Calculated properties

Formula & Space group & Case & experiment & Functional & Remark & Result \\
\hline
Zn2Hg2S3Se & Pm, monoclinic & - & - & HSE06 & - & calculated band gap 1.1 eV \\
Ba2CaB2Se3S3 & P1, triclinic & - & - & HSE06 & - & energy of formation -1.4 eV per atom \\
Cs2CaCdI6 & P-3m1, trigonal & (10-10)-oriented surface, 14.3 Å slab & - & GGA-PBEsol & - & electron affinity 3.0 eV \\
Ge2Si2C & Cm, monoclinic & neutral point defect Va(C) (site 1 of 2), 50-atom host supercell, chemical potentials taken from the elemental phases & - & SevenNet-0 (machine-learned potential) & - & defect formation energy -0.1 eV \\
fergusonite LuNbO4 & C2/c & Bi substituting for Nb, 1 in 4 & - & DD-r²SCANH & - & calculated widest gap near the Fermi level 4.566 eV; calculated gap between filled and empty levels 4.566 eV \\
SrMgPdGe2 & I-4m2, tetragonal & - & - & GGA-PBEsol & - & volume 20 Å³ per atom \\
Pt10PbGeP2 & I4/mmm & - & - & HSE06 & - & calculated band gap 0.0 eV \\
CaLaSi2 & Cmcm & (001) surface, 6.6 Å film & - & r²SCAN & - & mean distance to the nearest neighbour 2.690 Å; distance between the film's outermost nuclei 5.194 Å; shortest distance between two atoms 2.368 Å \\
MgHfN2 & R-3m, rhombohedral & (10-10)-oriented surface, 5.5 Å slab & - & GAM & - & work function 4.1 eV \\
Nb3GaC2 & P63/mmc, hexagonal & - & - & optB88-vdW & - & density of states within about 0.4 eV of the Fermi level 0.317 states/eV per atom \\
ScCr6Ge6 & P6/mmm, hexagonal & (10-11)-oriented surface, 7.6 Å slab & - & r²SCAN+rVV10 & doubtful: the cells may be in different spin or electronic states, so their differences needn't come from the stated change & density of states within about 0.2 eV of the Fermi level 0.577 states/eV per atom \\
RbBr2Cl & P-1, triclinic & point defect F(Cl), sublattice concentration 1/6 & - & GGA-PBEsol & - & lattice constant a 6.047 Å; lattice constant b 7.552 Å; lattice constant c 8.533 Å; mean distance from the doped site to its nearest neighbour 2.151 Å; change in volume per atom -0.817 % \\
Ba3Sr3Sn2PbGe3 & C2, monoclinic & - & - & PET-OMAD-S (machine-learned potential) & - & transverse speed of sound in a polycrystal 1.733 km/s; elastic Debye temperature 178.2 K \\
NiS2 (nickel disulfide) & P21/c, monoclinic & two-dimensional (2D) nanosheet, 2-layer stack & bulk NiS2 (vaesite, Pa-3): band gap 0.3 eV (300 K, approximate value) & r²SCAN+rVV10 & - & calculated band gap 0.5 eV \\
LaNi9In2 & P4/mbm, tetragonal & (100)-oriented surface, 4.1 Å slab & - & HSE06 & doubtful & work function 4.2 eV \\
Sc4Ir3 & R-3m, rhombohedral & point defect Nb(Sc) (7-fold site), sublattice concentration 1/16 & - & r²SCAN & - & substitution energy 0.7 eV \\
Cu2ZnSiSSe3 & Cm, monoclinic & (010)-oriented surface, 15.4 Å slab & - & HSEsol & - & ionization potential 6.1 eV \\
Ga2AlAsSb2 & Pm & Mg substituting for Ga (site 1 of 4), 1 in 8 & - & HSE06 & - & substitution energy 0.8 eV \\
ScMn6GaGe5 & P-6m2, hexagonal & - & - & r²SCAN & - & lattice constant a 5.107 Å; lattice constant c 8.175 Å \\
W2VSnS8 & Imm2, orthorhombic & - & - & PBEsol+DMFT & - & largest lasting moment of a d shell in the paramagnet 0.952 μB; largest instantaneous moment of a d shell 1.939 μB; mass enhancement of the quasiparticles 2.061 \\
A15 triniobium aluminide & Pm-3n, cubic & point defect Mo(Nb), sublattice concentration 1/24 & - & GGA-PBEsol & - & density of states within about 0.4 eV of the Fermi level 1.243 states/eV per atom \\
Mg4Pt5Al & P4/mmm, tetragonal & (110)-oriented surface, 8.3 Å slab & - & r²SCAN+SOC & doubtful: it includes the strain energy of another functional's geometry & surface energy 1.6 J/m² \\
Li3In2 & R-3m & (10-11) surface, 7.8 Å film & - & r²SCAN & - & work function 3.3 eV \\
Cu2CdSiSe4 & Pmn21 & Te substituting for Cu, 1 in 8 & - & MACE-MPA-0+D3(BJ) (machine-learned potential) & - & substitution energy 1.6 eV \\